Simulation summary

At the ωB97M-V//ωB97X-D3(BJ) level, the gas-phase reaction Mo(MeCp)(CO)(NO) + Si(OH)2(OSiH3)2 → MoH(OSi(OH)(OSiH3)2)(MeCp)(CO)(NO) (second reactant: a molecular model of a geminal silanol; surface modeled: silica) (remark: not checked against measurements) shows a ΔHr(T = 298 K) of -130.9 kJ/mol, a ΔGr at 1 bar and 100 °C of -49.0 kJ/mol, a ΔGr at 1 bar and 200 °C of -26.3 kJ/mol, a ΔGr at 1 bar and 300 °C of -3.7 kJ/mol and a ΔGr at 1 bar and 400 °C of 19.0 kJ/mol.
At the r²SCAN-D4//ωB97X-D3(BJ) level, the gas-phase oxidative addition Rh(C2H4)(acac) + NH3 → RhH(C2H4)(acac)(NH2) (acac: acetylacetonate) (remark: the same calculation in ωB97M-V missed its lab check on transition metals' reaction enthalpies) shows a ΔHr(T = 298 K) of -53.9 kJ/mol.
According to r²SCAN-D4//PBE0-D3(BJ), the gas-phase reaction Ta(OEt)5 → Ta(OH)(OEt)4 + C2H4 (remark: not checked against measurements) has a 298 K reaction enthalpy of 69.1 kJ/mol.
According to ωB97M-V//ωB97X-D3(BJ), the metathesis reaction GeCl4 + AlH(CH3)2 → GeHCl3 + Al(CH3)2Cl in the gas phase (remark: not checked against measurements) has a ΔHr(T = 298 K) of -113.5 kJ/mol, a ΔGr at 1 bar and 100 °C of -118.6 kJ/mol, a ΔGr at 1 bar and 200 °C of -119.9 kJ/mol, a ΔGr at 1 bar and 300 °C of -121.2 kJ/mol and a ΔGr at 1 bar and 400 °C of -122.5 kJ/mol.
At the PBE0-D3(BJ)//ωB97X-D3(BJ) level, the gas-phase reaction of Ru(CH2CHCH2)2 with H2 giving the oxidative-addition product RuH2(CH2CHCH2)2 (remark: the same calculation in ωB97M-V missed its lab check on transition metals' reaction enthalpies) shows a ΔHr(T = 298 K) of -99.1 kJ/mol.
At the r²SCAN-D4//ωB97X-D3(BJ) level, the gas-phase reaction Hf(CH3)2Cp2 + cyclo[OSiH2OSiH2] → Hf(OSiH2OSiH2CH3)(CH3)Cp2 (second reactant: a molecular model of a siloxane ring of two Si; surface modeled: silica) (remark: not checked against measurements) shows a ΔHr(T = 298 K) of -219.4 kJ/mol.
According to ωB97M-V//ωB97X-D3(BJ), the gas-phase protolysis TaF5 + H2O2 → Ta(OOH)F4 + HF (remark: this method missed its lab check on transition metals' reaction enthalpies) has a ΔHr(T = 298 K) of 16.0 kJ/mol, a ΔGr at 1 bar and 100 °C of 21.3 kJ/mol, a ΔGr at 1 bar and 200 °C of 22.6 kJ/mol, a ΔGr at 1 bar and 300 °C of 23.7 kJ/mol and a ΔGr at 1 bar and 400 °C of 24.6 kJ/mol.
According to PBE0-D3(BJ), the gas-phase reaction SiCl3N(CH3)2 → SiCl3NCH3 + CH3 has a ΔHr(T = 298 K) of 355.2 kJ/mol and a ΔS_rxn (298 K, 1 bar) of 184 J/(mol K).
According to PW6B95-D3(BJ)//ωB97X-D3(BJ), the gas-phase reaction MoO2Br2 + Si(NH2)(OSiH3)3 → MoO(NHSi(OSiH3)3)(OH)Br2 (second reactant: a molecular model of an amino group on oxide; surface modeled: silicon oxynitride) (remark: not checked against measurements; the new group bends back onto the metal, which a surface may not allow) has a ΔHr(T = 298 K) of -16.7 kJ/mol.
According to RPBE//PBE0-D3(BJ), the gas-phase reaction Ir(acac)(cod) → Ir(cod) + acac (acac: acetylacetonate, cod: 1,5-cyclooctadiene) (remark: not checked against measurements) has a ΔHr(T = 298 K) of 402.9 kJ/mol.
At the PBE0-D3(BJ) level, the gas-phase reaction P(OiPr)3 + H2O → P(OH)(OiPr)2 + iPrOH (remark: not checked against measurements) shows a 298 K reaction enthalpy of 9.6 kJ/mol and a ΔS_rxn at 298 K and 1 bar of 42 J/(mol K).
At the r²SCAN-D4//PBE0-D3(BJ) level, the gas-phase reaction ZrCl3(NEt2) → ZrCl3(NHEt) + C2H4 (remark: not checked against measurements) shows a 298 K reaction enthalpy of 88.7 kJ/mol.
At the ωB97M-V//PBE0-D3(BJ) level, the gas-phase reaction ZnBr2 + H2O → ZnBr(OH) + HBr (remark: not checked against measurements) shows a 298 K reaction enthalpy of 102.0 kJ/mol, a Gibbs free energy of reaction at 298 K and 1 bar of 98 kJ/mol, a Gibbs free energy of reaction at 500 K and 1 bar of 94 kJ/mol and a Gibbs free energy of reaction at 700 K and 1 bar of 90 kJ/mol.
At the ωB97M-V//PBE0-D3(BJ) level, the gas-phase reaction V(NEtMe)4 + NH3 → V(NH2)(NEtMe)3 + HNEtMe (remark: not checked against measurements) shows a 298 K reaction enthalpy of 14.6 kJ/mol, a Gibbs free energy of reaction at 298 K and 1 bar of 3 kJ/mol, a Gibbs free energy of reaction at 500 K and 1 bar of -7 kJ/mol and a Gibbs free energy of reaction at 700 K and 1 bar of -17 kJ/mol.
At the optB88-vdW//PBE0-D3(BJ) level, the gas-phase reaction Al(CH3CH(CH3)O)(N(CH3)2)2 → Al(CH3CH(CH2)O)(N(CH3)2) + HN(CH3)2 (remark: not checked against measurements) shows a ΔHr(T = 298 K) of 170.2 kJ/mol.
At the r²SCAN-D4//PBE0-D3(BJ) level, the gas-phase reaction AlH2(acac) → AlH(CH3C(O)CHC(CH2)O) + H2 (acac: acetylacetonate) (remark: the same calculation in ωB97M-V missed its lab check) shows a ΔHr(T = 298 K) of 122.3 kJ/mol.
At the PBE0-D3(BJ) level, the gas-phase reaction Al(CH3CH(CH2)CH3)2Cl → AlCl + CH3CH(CH3)CH2CH2CH(CH3)CH3 (remark: not checked against measurements) shows a ΔHr(T = 298 K) of 98.2 kJ/mol and a ΔS_rxn (298 K, 1 bar) of 140 J/(mol K).
According to r²SCAN-D4//ωB97X-D3(BJ), the oxidative addition of SiH2Cl2 to Rh(acac)(CO) to form Rh(SiH2Cl)(acac)Cl(CO) in the gas phase (acac: acetylacetonate) (remark: the same calculation in ωB97M-V missed its lab check on transition metals' reaction enthalpies) has a ΔHr(T = 298 K) of -138.0 kJ/mol.
According to ωB97M-V//PBE0-D3(BJ), the gas-phase reaction Lu(OiPr)3 → Lu(OH)(OiPr)2 + propene (remark: not checked against measurements) has a 298 K reaction enthalpy of 61.9 kJ/mol, a Gibbs free energy of reaction at 298 K and 1 bar of 8 kJ/mol, a Gibbs free energy of reaction at 500 K and 1 bar of -31 kJ/mol and a Gibbs free energy of reaction at 700 K and 1 bar of -70 kJ/mol.
According to ωB97M(2)//PBE0-D3(BJ), the gas-phase reaction PH2(tBu) + H2O → PH(tBu)(OH) + H2 (remark: not checked against measurements) has a 298 K reaction enthalpy of 7.9 kJ/mol.
According to CCSD(T)//PBE0-D3(BJ), the gas-phase reaction Al(CH3CH(CH3)O)I2 → Al(CH3CH(CH3)O)I + I (remark: not checked against measurements) has a ΔHr(T = 298 K) of 336.0 kJ/mol.
According to PW6B95-D3(BJ)//ωB97X-D3(BJ) (ωB97X-V for some structures), the gas-phase oxidative addition MoCp(CO)(NO) + SiH4 → MoH(SiH3)Cp(CO)(NO) (remark: the same calculation in ωB97M-V missed its lab check on transition metals' reaction enthalpies; the bond is only partly broken in the product) has a ΔHr(T = 298 K) of -143.4 kJ/mol.
According to ωB97M-V//ωB97X-D3(BJ), the gas-phase reaction HfCl4 + Si(OCH3)(OSiH3)3 → Hf(OSi(OSiH3)3)Cl3 + CH3Cl (second reactant: a molecular model of a methoxy group; surface modeled: silica) (remark: not checked against measurements) has a ΔHr(T = 298 K) of -37.7 kJ/mol, a ΔGr at 1 bar and 100 °C of -24.9 kJ/mol, a ΔGr at 1 bar and 200 °C of -21.6 kJ/mol, a ΔGr at 1 bar and 300 °C of -18.5 kJ/mol and a ΔGr at 1 bar and 400 °C of -15.4 kJ/mol.
According to PBE0-D3(BJ)//ωB97X-D3(BJ), the gas-phase reaction Al(CH3CH(CH3)O)(CH3)2 + Si(OCH3)(OSiH3)3 → Al(CH3CH(CH3)O)(CH3O)(CH3) + Si(CH3)(OSiH3)3 (second reactant: a molecular model of a methoxy group; surface modeled: silica) (remark: not checked against measurements) has a ΔHr(T = 298 K) of -28.3 kJ/mol.
At the ωB97M-V//PBE0-D3(BJ) level, the gas-phase reaction TiCp(NMe2)3 + HF → TiF(NMe2)3 + CpH (remark: not checked against measurements) shows a 298 K reaction enthalpy of -59.9 kJ/mol, a Gibbs free energy of reaction at 298 K and 1 bar of -75 kJ/mol, a Gibbs free energy of reaction at 500 K and 1 bar of -84 kJ/mol and a Gibbs free energy of reaction at 700 K and 1 bar of -92 kJ/mol.
At the r²SCAN-D4//ωB97X-D3(BJ) level, the metathesis reaction HfI4 + BH3 → HfHI3 + BH2I in the gas phase (remark: not checked against measurements) shows a ΔHr(T = 298 K) of 114.0 kJ/mol.
At the CCSD(T)//PBE0-D3(BJ) level, the gas-phase reaction Al(iPr-amd)Cl2 → AlCl2 + iPr-amd (iPr-amd: N,N'-diisopropylacetamidinate) (remark: not checked against measurements) shows a ΔHr(T = 298 K) of 529.9 kJ/mol.
At the PW6B95-D3(BJ)//ωB97X-D3(BJ) level, the gas-phase ligand exchange NbCl5 + SiH(CH3)3 → NbHCl4 + SiCl(CH3)3 (remark: not checked against measurements) shows a ΔHr(T = 298 K) of -8.3 kJ/mol.
At the PBE0-D3(BJ) level, the gas-phase reaction Mo(N(CH3)2)4 → Mo(N(CH3)2)3(CH3N) + CH3 (remark: not checked against measurements) shows a ΔHr(T = 298 K) of 178.4 kJ/mol and a ΔS_rxn (298 K, 1 bar) of 198 J/(mol K).
According to ωB97M-V//ωB97X-D3(BJ), the gas-phase reaction HfCl4 + cyclo[NHSiH2NHSiH2] → Hf(cyclo[NSiH2NHSiH2])Cl3 + HCl (second reactant: a molecular model of a silazane ring of two Si; surface modeled: silicon nitride) (remark: not checked against measurements; a structure keeps a stray imaginary mode) has a ΔHr(T = 298 K) of 44.7 kJ/mol, a ΔGr at 1 bar and 100 °C of 46.3 kJ/mol, a ΔGr at 1 bar and 200 °C of 47.5 kJ/mol, a ΔGr at 1 bar and 300 °C of 48.7 kJ/mol and a ΔGr at 1 bar and 400 °C of 50.0 kJ/mol.
At the ωB97M-V//PBE0-D3(BJ) level, the gas-phase reaction Zr(NEtMe)4 → Zr(NHMe)(NEtMe)3 + C2H4 (remark: not checked against measurements) shows a 298 K reaction enthalpy of 76.7 kJ/mol, a Gibbs free energy of reaction at 298 K and 1 bar of 27 kJ/mol, a Gibbs free energy of reaction at 500 K and 1 bar of -9 kJ/mol and a Gibbs free energy of reaction at 700 K and 1 bar of -45 kJ/mol.
According to r²SCAN-D4//ωB97X-D3(BJ), the gas-phase reaction Hf(MeCp)2(CH3)2 + Si(NH2)4 → Hf(NHSi(NH2)3)(MeCp)(CH3)2 + MeCpH (second reactant: a molecular model of an amino group; surface modeled: silicon nitride; MeCpH: 1-methylcyclopentadiene) (remark: not checked against measurements; the new group bends back onto the metal, which a surface may not allow) has a ΔHr(T = 298 K) of 36.6 kJ/mol.